First-principles data

Calculations on the (101) surface of Nb2Pt (I4/mcm) (8.0 Å film) with DFT-HSE06 yield a near-Fermi-level density of states (DOS, window half-width ≈ 0.2 eV) of 0.697 states/eV per atom. Calculations on the (101) surface of Fe5Co3Pd2 (P4/mmm) (5.4 Å film) with DFT-r2SCAN yield a near-Fermi-level density of states (DOS, window half-width ≈ 0.2 eV) of 0.531 states/eV per atom and a spin polarisation near the Fermi level of -50.10 %. With r2SCAN+D3(BJ), we obtain for the (11-20) surface of ScInAl (P-6m2) (11.6 Å film) a near-Fermi-level density of states (DOS, window half-width ≈ 0.2 eV) of 0.519 states/eV per atom. With HSEsol, we obtain for a (11-20) film of potassium zirconium telluride (KZrTe₂) (ca. 8 Å thick, in the ordered crystal's own setting, outermost K sites occupied by Cs) a near-Fermi-level density of states (DOS, window half-width ≈ 0.2 eV) of 0.379 states/eV per atom. Calculations on the (110) surface of intermetallic Ir₇Rh₃ (C2/m) (slab thickness = 11.0 Å) with DFT-HSE06 yield a near-Fermi-level density of states (DOS, window half-width ≈ 0.2 eV) of 0.884 states/eV per atom. With SCAN+rVV10, we obtain for the (10-10) surface of Y₃PTe₂ (P-3m1) (slab thickness = 7.1 Å) a near-Fermi-level density of states (DOS, window half-width ≈ 0.2 eV) of 0.660 states/eV per atom. Calculations on the (001) surface of La4GeSb (P21/m) (8.6 Å film) with DFT-PBEsol yield a near-Fermi-level density of states (DOS, window half-width ≈ 0.2 eV) of 1.439 states/eV per atom. With DFT-HSE06, we obtain for the (010) surface of intermetallic WCo₅Pt₆ (Cmmm) (slab thickness = 17.0 Å) a near-Fermi-level density of states (DOS, window half-width ≈ 0.2 eV) of 0.377 states/eV per atom, a spin polarisation near the Fermi level of 11.21 % and a max. atomic spin moment ms of 2.434 Bohr magnetons. Calculations on the (010) surface of intermetallic FeCoNi₃ (Cmcm) (slab thickness = 17.3 Å) with WC yield a near-Fermi-level density of states (DOS, window half-width ≈ 0.2 eV) of 0.972 states/eV per atom, a spin polarisation near the Fermi level of -65.77 % and a max. atomic spin moment ms of 2.682 Bohr magnetons. Calculations on the (010) surface of intermetallic Ir₂Ni (Immm) (slab thickness = 12.9 Å) with DFT-HSE06 yield a near-Fermi-level density of states (DOS, window half-width ≈ 0.2 eV) of 0.767 states/eV per atom. With DFT-PBEsol, we obtain for the (001) surface of nickel vanadium sulfide (NiV₂S₄) (C2/m) (slab thickness = 5.2 Å) a near-Fermi-level density of states (DOS, window half-width ≈ 0.2 eV) of 0.808 states/eV per atom. With DFT-PBEsol, we obtain for intermetallic BaSr₂Zn (P4mm) a near-Fermi-level density of states (DOS, window half-width ≈ 0.2 eV) of 1.029 states/eV per atom, a Hill-averaged shear modulus GH of 11.35 GPa, a Young's modulus E in the Hill approximation of 27.69 GPa, an elastic stiffness c11 of 35.84 GPa, an elastic stiffness c12 of 5.50 GPa and an elastic stiffness c13 of 9.88 GPa.